First-principles data

Crystal, System, Method, Remark, Ead (negative values indicate attraction to the surface) [eV]
"NF3 on F-terminated monoclinic HfO2(-111), 18.3 F per nm²", "molecular adsorption, coverage 0.76 nm⁻²", r²SCAN+rVV10, "not checked against measurements; the surface is metastable, as it has a lower form", -0.34